Computed values

PbMn2Cl6 [P-31m] by DFT-HSE06 → V/N 26.1 Å3/atom
BaLuAuTe3 [No. 63] by optPBE-vdW → V/N 32.1 Å3/atom
RhPt2Zn [No. 166] by MACE-MPA-0 (machine-learned potential) → V/N 14.8 Å3/atom
TaNb3Pt4Si4 [Pm] by PET-OMat-S (machine-learned potential) → V/N 15.4 Å3/atom